Computed values

According to r2SCAN+rVV10, the etch step (*O)3SiF + HCl(g) → (*O)2SiClF + *OH (HCl breaking the Si-O back bond) on amorphous SiO2 with 1.4 free OH per nm² (at the Si that starts bonded to F at 1.58, O at 1.62, O at 1.64 and O at 1.66 Å, whose 1.66 Å bond breaks, 1.45 nm² cell) (remark: one patch of a glass that a learned potential made; one site of one small amorphous model; the surface is metastable, as it has a lower form; charges from the smooth valence density) has a transition-state Bader charge q of the reacting silicon atom of 3.20 e, a transition-state Bader charge q of the reacting oxygen atom of -1.53 e, a transition-state Bader charge q of the reacting chlorine atom of -0.69 e and a transition-state Bader charge q of the reacting hydrogen atom of 0.64 e.